ZnSnSe (P3m1) | r²SCAN+SOC | density of states N(E) averaged over approximately E<sub>F</sub> ± 0.2 eV: 0.332 states/eV per atom | mean Fermi velocity ⟨v<sub>F</sub>⟩: 8.251 10⁵ m/s